DFT results

otherwise H-terminated Ge(110), reaction Si2Cl6(g) → Si2Cl5* + Cl* (dissociative adsorption) at two bonded surface atoms (bare Ge and bare Ge), 1.36 nm² surface cell | HSE06-D3(BJ)//r²SCAN+rVV10 with a ωB97M-V cluster correction (remark: not checked against measurements) | adsorption energy before reaction, E(adsorbed) − E(separated): -0.61 eV | overall reaction energy, from the separated reactants to the product: -1.67 eV
α-cristobalite SiO₂(101) with a single-silanol surface concentration of 4.9 × 10¹⁴ cm⁻², reaction O-AlMe2* + AcOH → O-AlMe(OAc)* + CH4 (co-reactant's ligand exchange; following O-H* + AlMe3 → O-AlMe2* + CH4; the grafted Al is bonded to one O and one OH of the surface), 1.63 nm² supercell | r²SCAN+rVV10 (remark: not checked against measurements; includes a rearrangement of the surface) | E(pre-reaction complex) − E(surface) − E(gas-phase reactant): -1.02 eV
hydroxylated β-Ga₂O₃(010) with 5.8 terminal and 5.8 bridging OH/nm², reaction O-ZnMe* + H2O → O-Zn(OH)* + CH4 (co-reactant's ligand exchange; following O-H* + ZnMe2 → O-ZnMe* + CH4; the grafted Zn is bonded to one O and two OH of the surface), 1.37 nm² surface cell | ωB97M-V//r²SCAN+rVV10 (remark: not checked against measurements) | adsorption energy before reaction, E(adsorbed) − E(separated): -0.77 eV | reaction energy ΔE, separated reactants → separated products: 0.08 eV | energy change from the separated reactants to the separated products, at the energetically preferred site found: -1.10 eV | reaction energy excluding product desorption (separated reactants to adsorbed products): -0.22 eV | energy of desorption of the gaseous product: 0.30 eV
(100) silicon with a 2×1 dimer reconstruction and every dimer atom singly Cl-terminated, etch step (*Si)2(*SiCl)SiCl + H2O(g) → (*Si)2SiCl(OH) + *SiHCl (H2O breaking the Si-Si dimer bond), 1.18 nm² surface cell | rev-vdW-DF2//r²SCAN+rVV10 (remark: not checked against measurements) | E_ads = E(surface + reactant) − E(surface) − E(reactant): -0.34 eV
H-terminated 3C-SiC(001)-(2×1), reaction SiH3(g) + H* → SiH4(g) (abstraction by a radical) at a surface Si atom, 1.52 nm² surface cell | r²SCAN+rVV10 (remark: not checked against measurements) | adsorption energy before reaction, E(adsorbed) − E(separated): -0.25 eV | reaction energy ΔE, separated reactants → separated products: -0.27 eV | reaction energy excluding product desorption (separated reactants to adsorbed products): -0.39 eV | energy of desorption of the gaseous product: 0.12 eV
β-Si3N4(0001) with 6.0 NH2 and 6.0 NH per nm², reaction Ga-N-H* + AlMe3 → Ga-N-AlMe2* + CH4 (next cycle's ligand exchange; following N-H* + GaMe3 → N-GaMe2* + CH4 and then N-GaMe2* + NH3 → N-GaMe(NH2)* + CH4 and then N-GaMe(NH2)* + NH3 → N-Ga(NH2)2* + CH4; the grafted Ga is bonded to one N and one NH2 of the surface), 1.50 nm² cell | r²SCAN+rVV10 (remark: not checked against measurements) | E(pre-reaction complex) − E(surface) − E(gas-phase reactant): -1.86 eV | overall reaction energy ΔE (isolated reactants → isolated products): -1.30 eV | E_rxn at the preferred site among those considered (non-interacting reactants to non-interacting products): -2.06 eV | energy change on going from infinitely separated reactants to surface-bound products, before any desorb: -1.43 eV | volatile by-product desorption energy: 0.13 eV